{"formula": "Ir2Te", "sg": "P63/mmc, No. 194", "xc": "r2SCAN meta-GGA", "K0 [GPa]": 199}